Computed values

| compound | space group | functional | result |
|---|---|---|---|
| SbAsSe3 | Pnma | r2SCAN+rVV10 | ρ 5.58 g/cc; energy above the convex hull of competing phases 14 meV/atom; E_coh per atom 2.99 eV/atom |
| InTi3C2 MAX phase | - | r2SCAN | ρ 5.84 g/cc; energy above the convex hull of competing phases -16 meV/atom; E_coh per atom 6.17 eV/atom; DOS at the Fermi level 0.27 per eV per atom |
| Pt4Mg2Si3 | Cmce | r2SCAN | ρ 10.80 g/cc; energy above the convex hull of competing phases 42 meV/atom; E_coh per atom 5.24 eV/atom; DOS at the Fermi level 0.32 per eV per atom |
| CuNi3O4 | Cmmm | r2SCAN+U | ρ 6.79 g/cc; energy above the convex hull of competing phases 48 meV/atom |
| Y2SeS | R3m | r2SCAN | ρ 5.28 g/cc; energy above the convex hull of competing phases -7 meV/atom; E_coh per atom 5.58 eV/atom; DOS at the Fermi level 0.12 per eV per atom |
| AlInCdTe4 | I-4 | r2SCAN | ρ 5.26 g/cc; energy above the convex hull of competing phases -2 meV/atom; E_coh per atom 2.86 eV/atom |
| CrFe3As4 | Pm | r2SCAN | ρ 7.25 g/cc; energy above the convex hull of competing phases 49 meV/atom; E_coh per atom 3.75 eV/atom; DOS at the Fermi level 0.52 per eV per atom |
| Li8La4TiNb7O28 | Cm | r2SCAN | ρ 5.14 g/cc; energy above the convex hull of competing phases 32 meV/atom; E_coh per atom 6.31 eV/atom; DOS at the Fermi level 0.09 per eV per atom |